{"formula": "orthorhombic Hf2O8TiW", "sg": "Pmmm, No. 47", "case": "+1.6% [100] uniaxial strain", "xc": "GGA-PBEsol", "lattice constant a [Å]": 3.117, "lattice constant b [Å]": 6.674, "lattice constant c [Å]": 6.749, "density [g/cm³]": 8.475, "mean distance to the nearest neighbour [Å]": 2.019, "shortest distance from O to its first shell of neighbours [Å]": 1.991}
{"formula": "rhombohedral InO4ScZn", "sg": "R3m, No. 160", "case": "(0001) in-plane biaxial strain of +1%", "xc": "GGA-PBEsol", "lattice constant a [Å]": 3.435, "lattice constant c [Å]": 26.20, "density [g/cm³]": 5.382, "mean distance to the nearest neighbour [Å]": 2.037, "shortest distance from In to its first shell of neighbours [Å]": 2.215, "longest distance from In to its first shell of neighbours [Å]": 2.246}